First-principles data

Calculations on the reaction Si-N + H2O → Si-OH + H-N of one molecule with one Si-N bond in amorphous SiOCN with 11% H (modelled as Si40O40N18C10H14) (mean over 3 typical bonds) with PBE0-D3(BJ) on r2SCAN+rVV10 geometries (remark: barely checked against measurements; the glass is a bond-switching model; probably about 0.2 eV too low, to judge by coupled cluster on molecules; at some sites the attacked bond doesn't fully break; at some sites it includes a lasting rearrangement of the glass; at some sites a higher saddle may lie on the way) yield a transition-state energy (relative to the free gas and the empty glass) of 1.50 eV.